intergranular boundary parallel to (20-21) in Ru by r2SCAN (CP2K, on a learned potential's structure, mesh ang: 44, transmission mesh ang: 260) -> GB resistance-area product (RA) 0.492 fΩ m²
a Σ5(210) grain boundary in Cu with its roomy atom taken out, in a 2-fold cell by LDA (CP2K, on a learned potential's structure, mesh ang: 28, transmission mesh ang: 130) -> GB resistance-area product (RA) 0.285 fΩ m²
a Σ17(530) grain boundary in Cu with O in hole 3 by LDA (SIESTA, on a learned potential's structure, single-ζ) -> GB resistance-area product (RA) 0.479 fΩ m²
Ru(10-11) GB with O_Ru at the expanded site by r2SCAN (CP2K, on a learned potential's structure, f shell: True, mesh ang: 28, transmission mesh ang: 130) -> GB resistance-area product (RA) 1.049 fΩ m²
Ru (10-13) GB with interstitial C (site 1) and a host vacancy (tight site) by LDA (SIESTA, on a learned potential's structure, basis: double-ζ polarised, grid ry: 400, mesh ang: 28, reach ang: 12, transmission mesh ang: 130) -> GB resistance-area product (RA) 0.594 fΩ m²
(210) symmetrical tilt boundary (Σ = 5) in molybdenum by LDA (SIESTA, unrelaxed, basis: double-ζ polarised, mesh ang: 28, reach ang: 12, transmission mesh ang: 130) -> GB resistance-area product (RA) 0.8 fΩ m²
Ru(10-11) GB with S_Ru at the expanded site by LDA (CP2K, on a learned potential's structure) -> GB resistance-area product (RA) 0.648 fΩ m²
a Σ5(210) grain boundary in Cu with C in hole 2 and S for its roomy atom by LDA (SIESTA, on a learned potential's structure, single-ζ, mesh ang: 28, reach ang: 12, transmission mesh ang: 130) -> GB resistance-area product (RA) 0.813 fΩ m²